Simulation summary

We ran r2SCAN+rVV10 on Hg₃I₂In₂Se₅ in No. 1 and found that its calculated least direct gap is 1.03 eV.

When CaPb3Sn in Cmmm is calculated with r²SCAN, the calculated band gap is 0.0 eV.